First-principles data

formula  case  functional  remark  bond cleavage energy at 0 K [eV]
vapor-phase In(SH) splitting into one indium atom and SH  -  B2GP-PLYP-D3(BJ)//ωB97X-D3(BJ)  not checked against measurements  3.23
gas-phase dissociation Ru(allyl)I(CO)3 → Ru(allyl)I(CO)2 + CO  -  B2GP-PLYP-D3(BJ)//ωB97X-D3(BJ)  not checked against measurements  1.56
gas-phase dissociation SnMeF2 → SnF2 + CH3  -  CCSD(T)//ωB97X-D3(BJ)  not checked against measurements  0.71
vapor-phase elimination of atomic Cl from ZnCl<sub>2</sub> to give ZnCl  -  PBE0-D3(BJ)//ωB97X-D3(BJ)  not checked against measurements  4.32
the gas-phase dissociation SnMeBr → SnBr + CH3  -  B2GP-PLYP-D3(BJ)//ωB97X-D3(BJ)  not checked against measurements  2.30
the gas-phase dissociation InMe(hfac) → In(hfac) + CH3  hfac: hexafluoroacetylacetonato  r²SCAN-D4//ωB97X-D3(BJ)  not checked against measurements  0.66
gas-phase dissociation SnMe(OMe)3 → Sn(OMe)3 + CH3  -  ωB97M-V//ωB97X-D3(BJ)  not checked against measurements  2.90
the gas-phase dissociation Ir(N2) → Ir + N2  -  ωB97M-V//ωB97X-D3(BJ)  not checked against measurements  0.81
CHF<sub>2</sub> + OCH<sub>3</sub> dissociation channel of the isolated CHF<sub>2</sub>OCH<sub>3</sub> molecule  parent molecule: difluoromethyl methyl ether  CCSD(T)//ωB97X-D3(BJ)  not checked against measurements  4.35
vapor-phase elimination of atomic F from SnF<sub>4</sub>(OH<sub>2</sub>) to give SnF<sub>3</sub>(OH<sub>2</sub>)  -  r²SCAN-D4//ωB97X-D3(BJ)  not checked against measurements  4.66
gas-phase dissociation InMe2(StBu) → InMe2 + StBu  -  PBE0-D3(BJ)//ωB97X-D3(BJ)  not checked against measurements  3.14
gas-phase dissociation AlMe(NHMe) → Al(NHMe) + CH3  -  ωB97M-V//ωB97X-D3(BJ)  not checked against measurements  1.56
gas-phase dissociation AsMe2(NHMe) → AsMe2 + NHMe  -  PBE0-D3(BJ)//ωB97X-D3(BJ)  not checked against measurements  2.55
gas-phase dissociation AlCpMe2 → AlMe2 + Cp  -  r²SCAN-D4//ωB97X-D3(BJ)  not checked against measurements  3.23
vapor-phase elimination of atomic Br from ReBr<sub>4</sub> to give ReBr<sub>3</sub>  -  CCSD(T)//ωB97X-D3(BJ)  not checked against measurements  2.59
FeCl + CO dissociation channel of the isolated FeCl(CO) molecule  -  r²SCAN-D4//ωB97X-D3(BJ)  not checked against measurements; a ground state's spin is unsure  2.13